First-principles data

- reaction Rh(acac)(cod)* → Rh(CH3C(O)CHC(CH2)O)(cod)* + H* on Rh(111) precovered with 10.2 Si per nm², 1.57 nm² cell, acac: acetylacetonate, cod: 1,5-cyclooctadiene: harmonic transition-state theory on RPBE//rev-vdW-DF2 (remark: may be too fast, as any rise to the separated fragments isn't counted) log10 of the reaction probability per collision from the gas (300 °C) -5.7
- decomposition of surface-bound H2O to surface-bound OH and H on Mo(321) with 6.3 coadsorbed I atoms per nm², 1.11 nm² cell: harmonic transition-state theory on RPBE//rev-vdW-DF2 (remark: any barrier to entering the layer is left out) log10 of the reaction probability per collision from the gas (300 °C, if the layer doesn't block it) -5.9
- the reaction CH3OH* → CH2OH* + H* on Ru(10-15) precovered with 2.2 tmm per nm², 1.35 nm² cell, tmm: trimethylenemethane: harmonic transition-state theory on rev-vdW-DF2 (remark: this method missed its lab check on clean surfaces' barriers; the layer has a lower arrangement that the search missed; the barrier may be far too high, as the path may not begin at the reactant's lowest pose; counts from the reactant's rearranged layer; the top may be too high, as its layer is in a higher form than the reactant's; the search may have missed a lower arrangement of the layer; any barrier to entering the layer is left out) log10 of the reaction probability per collision from the gas (300 °C, if the layer doesn't block it) -2.0